First-principles data

formula & symmetry & method & result \\
\hline
Hf5AlSn2 & I4/mcm & DFT (r2SCAN) & N(EF) 0.83 per eV per atom \\
ScMnB4 & P6/mmm & DFT (r2SCAN) & Drude plasma frequency 4.88 eV; square root of the mean-square Fermi velocity 5.46 ×10⁵ m/s; product of resistivity and mean free path 11.8 ×10⁻¹⁶ Ω m²; ωp,min 4.44 eV; maximum plasma energy ħω_p 5.08 eV; ρ0λ along the best axis 11.2 ×10⁻¹⁶ Ω m² \\
rhombohedral ordered Rb0.5K0.5AlBr4 & R-3 & r²SCAN+rVV10 & convex hull distance ΔE_hull 8 meV per atom; cohesive energy 3.33 eV per atom; mass density 3.33 g cm⁻³ \\
cubic MgCu4Au & F-43m & DFT (r2SCAN) & Cu 3d partial density of states at the Fermi level per eV per Cu atom 0.10; Au 5d partial density of states at the Fermi level per eV per Au atom 0.070 \\